crystal; symmetry; case; functional; remark; result
C at the coincidence interface of Ir(111) with N-terminated WC-type TaN(0001); -; substituting for Ir 0.5 Å from the interface plane, one solute atom per 1.02 nm², matched at 16:13 surface cells, rotated by 13.9°, TaN strained by 2.7% and 2.7%; DFT-r2SCAN; "not checked against measurements; an idealized interface, with no sites tried inside the TaN; the solute relaxes over 1 Å off that site"; solute trapping energy relative to an interstitial site in bulk Ir, negative if trapped -1.46 eV
amorphous In2O3; -; O atom (bonded to 4 In at 2.11 to 2.30 Å), defect-free, quenched sample 2; r²SCAN with semicore states; "such values missed their lab check; a learned potential made the glass"; C_Q(¹⁷O) -2.03 MHz
polar o-phase (Pca21) ZrO2 (111) film with 5 layers of metal ions and vacuum on both sides; -; polar axis along c, 2 O replaced by NH on each surface per 46 Å² cell; r²SCAN+rVV10; not checked against measurements; "mean Bader charge of the cations in cation layer 1 from the face the polarization points toward 2.61 e; mean Bader charge of the cations in cation layer 2 from the face the polarization points toward 2.68 e; mean Bader charge of the cations in cation layer 3 from the face the polarization points toward 2.68 e; mean Bader charge of the cations in cation layer 4 from the face the polarization points toward 2.64 e; mean Bader charge of the cations in cation layer 5 from the face the polarization points toward 2.63 e"
clean Si(001)-2x1; -; reaction NH3(g) → NH2* + H* (dissociative adsorption) at neighbouring atoms of two dimers in one row (bare Ge and bare Ge), 2.36 nm² supercell; transition-state theory on r²SCAN+rVV10; "this method missed its lab check on barriers; a state with two lone dangling bonds may have a lower, spin-polarized form"; "log10 of the rate in s⁻¹ per unoccupied site for gas-phase reactant at 1 Torr crossing the barrier at 600 °C 2.5; log10 of the rate in s⁻¹ per unoccupied site for gas-phase reactant at 1 Torr crossing the barrier at 800 °C 2.5; log10 of the rate in s⁻¹ per unoccupied site for gas-phase reactant at 1 Torr crossing the barrier at 1000 °C 2.5"
the third transition state in the aqueous cleavage of the Si-Ge bond of Si(GeH3)(OH)2-GeH3 (a cluster model of SiGe) by two HF; -; "3 further explicit waters, etchant at 1 mol/L, its parts already together, associative path; at this point: 2 H transfers"; B3LYP-D4/C-PCM; -; "Si–Ge_LG distance (LG: leaving group) 4.125 Å; modulus of the imaginary frequency ωi 1071 1/cm"
V substituting for Ta in amorphous Ta4N5; -; average over sites; RPBE on r²SCAN geometries; "not checked against measurements; a learned potential made the glass; sites were chosen for an easy hop of the host's atom"; vacancy-mediated migration barrier into an adjacent Ta vacancy 0.61 eV
C interstitial within a freestanding 1T-HfS2 monolayer; -; -; rev-vdW-DF2; "the same atoms are lower as another defect; not checked against measurements"; binding energy of the free neutral atom to the sheet (positive if bound) 3.91 eV
H2PO4⁻-mediated Al–O bond cleavage in the Al(OH)2(H2O)-OSi(OH)3 cluster model of aluminum silicate in aqueous solution; -; 3 additional explicit waters, etchant concentration 1 mol/L, via initial coordination of the entering group to the metal; r²SCAN-D4/SMD//B3LYP-D4; "this method missed its lab check; the change with temperature is unreliable; the metal has fewer neighbors than in many solids, so may react far more easily than its film; the metal may hold too few waters; ωB97M-V's barriers on metals are below measured ones; forms with a further bridge, which can be much lower, were left out"; "per-bond log10 TST rate (rate in s⁻¹) for 1 M etchant at T = 80 °C 6.3; per-bond log10 TST rate (rate in s⁻¹) for 1 M etchant at T = 160 °C 7.5"
InGaZnO4 (indium gallium zinc oxide); P2/m; defect pair of interstitial fluorine and a substitutional aluminum impurity at the gallium site (F_{i}–Al_{Ga}), Ga and Zn ordered in rows, charge +2, spin 3/2, about C1 symmetry, nucleus: F with 1 Al at 1.84 Å and 2 Zn at 2.01 to 2.03 Å, part of the defect, 2.28 Å from the atom with the most spin; DD-PBE0 on HSE06 geometries; -; "isotropic ¹⁹F hyperfine coupling constant 8.41 MHz; axial component b of the fluorine-19 hyperfine interaction (A∥ = a_iso + 2b) -10.9 MHz; spin density integrated over the atom's Voronoi cell 0.026 electrons"
ZrSi2; Cmcm; Si on Zr's site; PBEsol + dilute-defect thermodynamics; not checked against measurements; low-T effective defect formation energy, E_f^eff, for the on-stoichiometry crystal 1.81 eV
isolated neutral Cr–Hf atom pair; -; lowest-energy state found, with respect to the isolated atoms; scalar-relativistic Hartree-Fock; not checked against measurements; "V(r = 0.3 Å) 9574.8 eV; V(r = 0.35 Å) 6365.7 eV; V(r = 0.4 Å) 4317.6 eV; V(r = 0.45 Å) 2994.7 eV; V(r = 0.5 Å) 2132.7 eV; V(r = 0.6 Å) 1152.6 eV"
amorphous indium gallium zinc oxide with an atomic ratio of In:Ga:Zn = 1:3:6; -; "O atom (bonded to 1 In and 2 Zn; to 1 In and 3 Zn without the defect; 3.48 Å from the defect) at an O vacancy holding two H (charge +2; as one H on metal and a hydroxyl; the missing O was bonded to 1 In, 1 Ga and 2 Zn; nearest metals Ga at 1.9 Å, Zn at 2.0 Å, Zn at 2.2 Å, In at 3.1 Å and Ga at 3.5 Å)"; DFT-r2SCAN; "such values missed their lab check; a learned potential made the glass; the sign means little, as η is near 1"; "C_Q(¹⁷O) -4.72 MHz; asymmetry parameter of the nuclear quadrupole interaction 1"
Si (elemental silicon); Fd-3m; Ga_Si at a Lomer edge dislocation, Burgers vector 1/2⟨110⟩, line along ⟨110⟩, glide plane (001), core structure: 5/7 ring, one defect per 15.4 Å of line; HSE06 on r²SCAN geometries; "not checked against measurements; the crystal between the cell's cores is strongly sheared"; "ground-state charge of the core-segregated defect with EF at the middle of the band gap -1 e; most stable charge state in the bulk with the Fermi level at mid-gap -1 e"
bare monoclinic HfO2(001); -; ordered monolayer of the phosphonic acid C18H39O3P (R-PO(OH)2 → RPO3H* + H*, R = octadecyl, H* on a surface anion); BEEF-vdW on rev-vdW-DF2 geometries; "not checked against measurements; a small difference, which magnifies errors; at one density or more, protons moved, so the layer isn't quite the equation's product; at one density or more, includes a rearrangement of the surface"; ΔE per added molecule (2.53 → 3.79 molecules/nm², ΔE < 0 favorable) -3.5 eV
the gas-phase reaction MoO2Br2 + SiH(OSiH3)3 → Mo(OSi(OSiH3)3)(OH)Br2; -; "second reactant: a molecular model of a hydride; surface modeled: silica"; PBE0-D3(BJ)//ωB97X-D3(BJ); not checked against measurements; activation enthalpy at 298 K relative to the separated reactants on the singlet surface 156.4 kJ mol⁻¹
indium gallium oxide (amorphous, 1 In per 1 Ga); -; "O atom (bonded to 2 In and 2 Ga; to 1 In and 2 Ga without the defect; 2.94 Å from the defect) at an O vacancy holding one H (charge +1; as H on metal; the missing O was bonded to 3 In; nearest metals In at 2.0 Å, In at 2.2 Å, In at 2.5 Å, Ga at 3.4 Å and In at 3.4 Å)"; DFT-r2SCAN; "not checked against measurements; a learned potential made the glass; without the cell's charged background, about 0.2 eV higher per unit of positive charge; with the core hole its sign may differ"; "initial-state O 1s core-level shift (CLS) from the mean O binding energy in the defect-free film 0.34 eV; initial-state chemical shift of the O 1s XPS binding energy from the same atom's defect-free value 0.33 eV"
hydrogenated amorphous silicon carbide (SiC:H) with 42% H (modelled as Si40C44H60); -; reaction Si-CH3 + NH3 → Si-NH2 + CH4 of one molecule with one Si-CH3 bond, at the bond with the lowest transition state found; r²SCAN+rVV10; "barely checked against measurements; the glass is a bond-switching model; probably about 0.2 eV too low, to judge by coupled cluster on molecules"; reaction barrier measured from the molecule's most stable state beside the bond 1.98 eV
YZnGa; P63/mmc; at the r2SCAN equilibrium geometry; DFT-HSE06; -; ⟨vF⟩ 6.94 ×10⁵ m/s
CoSi2 (cobalt disilicide); Fm-3m; suspended (111)-oriented film, 1.23 nm in thickness,, slab of 12 atomic layers cleaved to leave Si 0.77 Å above the underlying Co plane on each face, upper face carrying an ordered array of 8.2 Cl adatoms per nm²; DFT-r2SCAN; not checked against measurements; [E(slab + n Cl) − E(slab) − (n/2) E(Cl2)]/n without ZPE -1.96 eV
gas-phase dissociative electron attachment e⁻ + pyridazine → C4H3N2⁻ (SMILES [c]1ccnnc1) + H; -; -; B2GP-PLYP-D3(BJ)//ωB97X-D3(BJ); not checked against measurements; Eth (thermochemical, 0 K) 2.90 eV
one Cr atom on a free-standing 1H-NbS2 monolayer with a top-bottom S vacancy pair at the closest possible separation; -; -; r²SCAN+rVV10 on rev-vdW-DF2 geometries; "this method missed its lab check; noisy, as this method makes the sheet falsely magnetic"; "ΔETS for atom permeation, referenced to the gas-phase atom -0.87 eV; energy at the top of the pass-through path measured from the adatom state on the pristine monolayer 2.53 eV"
product complex of the gas-phase reaction Hf(N(CH3)2)3Cp + SiH(NH2)3 → HfH(N(CH3)2)2Cp + Si(NH2)3(N(CH3)2); -; "singlet; second reactant: a molecular model of a hydride on nitride; surface modeled: silicon nitride"; ωB97M-V//ωB97X-D3(BJ); not checked against measurements; relative enthalpy ΔH at 298 K (isolated reactants taken as zero) -30.9 kJ mol⁻¹
TiSi2 (Strukturbericht C54), (113) twin boundary, S on Si site; -; one impurity atom per 0.72 nm², a being the shortest cell edge and c the longest; RPBE; not checked against measurements; solute binding energy at the most stable site relative to a substitutional site in bulk TiSi2, negative if bound -0.32 eV
a-SiO2 slab with 4.1 surface OH per nm²; -; "reaction O-H* + Ru(chd)(CO)3 → O-Ru(CO)3(chd·H)* (Ru(chd)(CO)3 = tricarbonyl(1,3-cyclohexadiene)ruthenium) at a full inhibitor layer of butylphosphonic acid (bound by BuPO3H2 + OH* → PC4H10O3* + H2O; 3.4 per nm²), less one molecule per cell,, 1.45 nm² supercell, gas pressure 10 Pa"; transition-state theory on HSE06-D3(BJ)//r²SCAN+rVV10; "not checked against measurements; one patch of a glass that a learned potential made; the product can fall back, so it assumes a further step that takes 1 s; the slab has a lower form; with estimated vibrations"; "log₁₀ of the net reaction rate per surface site (s⁻¹) at 150 °C, side reactions ignored -25.0; log₁₀ of the net reaction rate per surface site (s⁻¹) at 250 °C, side reactions ignored -22.9; log₁₀ of the net reaction rate per surface site (s⁻¹) at 350 °C, side reactions ignored -21.7"